[WC] intermetallic Au₅CuSn₆ (R3̄), Nᵢ× defect, relative to the pure elements, supercell of 24 atoms (remark: doubtful: it includes the strain energy of another functional's geometry): ΔEf = 1.62 eV
[MEAM (force field)] niobium metal (Im3̄m), (1 1 0) surface, t_film = 9.4 Å: surface formation energy = 2.25 J/m^2 [lab value: Nb (Im-3m): mean surface energy 2.21 J/m² (at melting point, in vacuum, zero creep)]
[PBEsol] TaNbRu2 (P2/m), (100) surface, 13.5 Å film: calculated energy band gap = 0.00 eV
[PBE] tin(IV) sulfide (I4̄2d), (1 1 0) surface, t_film = 8.1 Å: conduction band minimum below the vacuum level = 4.88 eV [lab value: SnS2 (P-3m1): electron affinity 4.16 eV (single crystal, 300 K, slight surface contamination, possible band bending, XPS and IPES)]
[BLYP] hafnium zirconium vanadium hydride (HfZrV₄H₈) (I4̄): calculated energy band gap = 0.00 eV
[rSCAN] Ta3Nb3AsP5 (Cm) (remark: doubtful: it includes the strain energy of another functional's geometry): E_form = -1.03 eV/atom
[HSE06@PBE] CdI2-type magnesium dichloride, atomically thin sheet, 1-layer slab: calculated energy band gap = 7.45 eV [lab value: bulk MgCl2 (R-3m): band gap 9.2 eV]
[revPBE+D3(BJ)] Sn3SiO8 (Cmmm), neutral O vacancy (next to 3 Sn), 24-atom cell, from the pure elements (remark: doubtful: it includes the strain energy of another functional's geometry): ΔEf = 4.08 eV
[r²SCAN] B1 hafnium mononitride, Hᵢ× defect, 32-atom host supercell, Hf-rich regime (remark: doubtful: it includes the strain energy of another functional's geometry): ΔEf = 1.49 eV
[PET-OMat-S (machine-learned potential)] cobalt nickel silicide (Co₂NiSi₆) (P3̄m1), V_Si× defect (next to 3 Co, 1 Ni and 6 Si), relative to the pure elements, supercell of 36 atoms: ΔEf = 1.93 eV
[PBE] Cd₄SSeTe₂ (R3m), Te_S× defect, simulation box of 32 atoms: calculated energy of the lowest unoccupied state relative to the highest occupied state = 0.184 eV
[WC] columbite titania, (1 0 0) surface, t_film = 11.3 Å: VBM depth below vacuum = 7.76 eV [lab value: TiO2 (anatase, I41/amd): ionisation energy 7.3 eV (valence band maximum relative to vacuum)]
[MACE-MPA-0+D3(BJ) (machine-learned potential)] ordered GaTe₀.₅Se₀.₅ (P3m1), atomically thin sheet, 2-layer stack: cleaving energy = 0.37 J/m^2
[PBEsol] GaAl5As6 (Pmm2), Ge substituting for As (site 3 of 4), 1 in 24 (remark: doubtful): substitutional energy = 1.52 eV
[PET-MAD-S 1.6 (machine-learned potential)] intermetallic PdAuSn₂ (P3̄m1), (112̄0) surface, t_film = 6.2 Å: surface formation energy = 0.88 J/m^2
[LDA] rock-salt SnSe (Fm-3m), (110) surface, 6.3 Å film (remark: doubtful: it includes the strain energy of another functional's geometry): surface formation energy = 0.65 J/m^2
[r²SCAN] C₅Ge₃ (P4̄3m), As_Ge defect, sublattice concentration 1/24: substitutional energy = 1.98 eV
[PET-OMat-S+D3(BJ) (machine-learned potential)] AsGaP₂ (Cm), atomically thin sheet, 1-layer slab: cleaving energy = 0.73 J/m^2
[PBEsol] Ba2Mn2Bi2O (P63/mmc) (remark: not the ground state): a = 4.734 Å, c-axis length = 19.86 Å [lab value: a = 4.803, c = 20.097 Å]
[PBE] CNZr₄ (Cmmm), (0 1 0) surface, t_film = 15.3 Å (remark: doubtful: it includes the strain energy of another functional's geometry): surface formation energy = 1.86 J/m^2
[PBE+D3(BJ)] BiSbTe₃ (R3m), atomically thin sheet, 2-layer stack: calculated direct band gap = 0.480 eV
[PBEsol] rutile hafnium dioxide (P4₂/mnm), (0 0 1) surface, t_film = 8.0 Å: mean distance to the closest neighbouring atom = 1.994 Å, slab thickness between the outermost nuclei = 6.381 Å, shortest nearest-neighbor distance = 1.942 Å
[PW91] Ga3AlN4 (Cm), neutral Ga vacancy (site 3 of 6), 32-atom cell: net spin magnetisation per cell = 3 μB, maximum local spin moment = 0.259 μB
[PET-MAD-S 1.6 (machine-learned potential)] B1 niobium(IV) carbide, (0 0 1) surface, t_film = 11.2 Å: surface formation energy = 1.45 J/m^2 [lab value: NbC (Fm-3m): mean surface energy 2.35 J/m²]